Calculated properties

1. clean (110) surface of NiAl, surface Al atom (bonded to 6 Ni and 2 Al, and to O of the adsorbate; 0.2 Å above the adsorbate-free surface's top heavy atom) beside intact adsorbed MeOH, adsorption density 1.08 nm⁻²: r2SCAN ΔSCF on r2SCAN+rVV10 geometries (remark: its lab check passed, but had no case like this) Al 2p3/2 CLS relative to the substrate component 0.41 eV, Al 2p3/2 initial-state shift vs. the substrate line 0.51 eV, relaxation contribution to the Al 2p3/2 chemical shift with respect to the substrate peak -0.10 eV
2. bare alpha-Al2O3 (0001), surface Al atom (bonded to 3 O, and to Cl of the adsorbate; 0.5 Å above the adsorbate-free surface's top heavy atom) beside intact adsorbed BCl3, adsorption density 0.73 nm⁻²: HSE06 ΔSCF on r2SCAN+rVV10 geometries (remark: its lab check passed, but had no case like this; at best metastable, as a reacted form is lower; a bond of the surface opens) Al 2p3/2 CLS relative to the substrate component 0.97 eV
3. clean (110) surface of RuAl, surface Al atom (bonded to 6 Ru and 3 Al, and to Mo of the adsorbate; 0.2 Å below the adsorbate-free surface's top heavy atom) beside intact adsorbed MoOCl4, adsorption density 1.00 nm⁻²: PBEsol ΔSCF on r2SCAN+rVV10 geometries (remark: its lab check passed, but had no case like this; at best metastable, as a reacted form is lower) Al 2p3/2 CLS relative to the substrate component 0.10 eV